DFT results

## C2F6Te (P21/m)
GW (G0W0@HSE06) results
theoretical minimum direct band gap: 5.652 eV